Calculated properties

With DFT-PBE, we obtain for the (110) surface of LuLaN2 (space group #123) (film 12.4 angstroms in thickness) (remark: doubtful: the k-points may have missed a band edge, or a crossing of bands) a VBM depth below vacuum of 2.57 eV. Calculations on the (100) surface of SnPdAuAg (space group #31) (film 4.7 angstroms in thickness) with AM05 yield a work function Φ of 4.44 eV. Calculations on the (110) surface of ZrGeTe4 (space group #36) (film 7.7 angstroms in thickness) with HSE06@PBE yield an electron affinity of 4.06 eV. Calculations on the (001) surface of monoclinic HfO2 (space group P21/c) (10.3 Å film) with PW91 yield an electron affinity of 3.13 eV. In experiments on HfO2 (phase not stated), the electron affinity is 2.5 eV. Calculations on the (11-20) surface of CdPbSSe (space group #156) (film 8.1 angstroms in thickness) with HSE06@PBE yield a theoretical lowest direct bandgap of 2.125 eV. Calculations on a neutral missing Zr atom (V_Zr) in anatase-type ZrO2 (space group #141) (30-site supercell) with DFT-PBE yield a theoretical largest E_g near the Fermi energy of 3.260 eV and a theoretical HOMO-LUMO gap of 0.489 eV. Measurements on undoped ZrO2 (phase not stated) find a band gap of 5.8 eV. Calculations on the (100) surface of CdSb2 (space group #33) (film 22.7 angstroms in thickness) with PBE+D3(BJ) yield a VBM depth below vacuum of 4.31 eV. With DFT-PBEsol, we obtain for a vanadium-for-Ti substitution in TiSrO3 (space group #123) (25% V doping, +1.5% biaxial strain in the (001) plane) a net magnetic moment of the simulation cell (spin only) of 0.934 Bohr magnetons and a maximum local spin moment of 0.523 Bohr magnetons. Calculations on a neutral native P interstitial (P_i) in GaIn4P3As2 (space group #8) (pure-element reservoirs, 30-atom supercell) with DFT (LDA) (remark: doubtful: it includes the strain energy of another functional's geometry) yield a ΔE_f of 1.64 eV. Calculations on the (100) surface of CoCuBaAs2 (space group #119) (film 6.2 angstroms in thickness) with DFT-PBE yield a surface formation energy of 0.68 J/m². Calculations on Ga4Te2SeS (space group #8) with r2SCAN+D3(BJ) yield a crystal density of 4.997 g/cm^3, an avg. NN distance r_NN of 2.456 Å, an a-axis lattice constant of 16.60 Å, a b of 3.889 Å, a c lattice constant of 6.662 Å and a ∠(a, c) of the conventional cell of 94.45 degrees. Calculations on a C-for-N substitution (C_N) (site 4 of 6) in InScN2 (space group #156) (1-in-18 replacement) with DFT-PBEsol yield an a-axis lattice constant of 3.249 Å, a c lattice constant of 15.64 Å, an average distance from the dopant site to its 6 nearest neighbors of 2.272 Å and an atomic volume change ΔΩ/Ω_0 of 0.631 %.